{"formula": "amorphous SiO2 with an areal fluorine density of 4.1 atoms/nm²", "case": "etch step (*O)3SiF + H2O(g) → (*O)2SiF(OH) + *OH (H2O breaking the Si-O back bond), 1.45 nm² slab cell, reaction at the Si with starting bonds of 1.56 Å to F and 1.61, 1.62 and 1.64 Å to O, of which the 1.62 Å one is cleaved", "xc": "HSE06-D3(BJ)//r2SCAN+rVV10 with a CCSD(T) cluster correction", "remark": "not checked against measurements; one patch of a glass that a learned potential made; one site of one small amorphous model; the surface is metastable, as it has a lower form", "adsorption energy ΔE_ads of the unreacted species (more negative = more strongly bound) [eV]": -0.24, "relative energy of the product (separated reactants = 0) [eV]": -0.97}